LaTaO4 (P-4m2), on the lattice of YTaO4; r²SCAN; hole mass (harmonic mean over directions) 1.129 m_e
rhombohedral Ga3ScO6 (R32); GGA-PBEsol (remark: doubtful); hole mass (harmonic mean over directions) 3.008 m_e
La3AgAu2O6 (C2/m); revPBE (remark: doubtful); hole mass (harmonic mean over directions) 1.671 m_e
cubic lead titanium oxide (Pm-3m); WC; hole mass (harmonic mean over directions) 0.415 m_e
ferroelectric lithium metatantalate, ε_biax = +1.2% in the (0001) plane; GLLB-SC (remark: doubtful); hole mass (harmonic mean over directions) 2.455 m_e
rhombohedral ScBiAl2O6 (R32); GGA-PBE; hole mass (harmonic mean over directions) 1.332 m_e
cubic RbPbI3 (Pm-3m); WC; hole mass (harmonic mean over directions) 0.111 m_e
cubic Ag2LiScF6 (Fm-3m), at 6 GPa; r²SCAN; hole mass (harmonic mean over directions) 2.604 m_e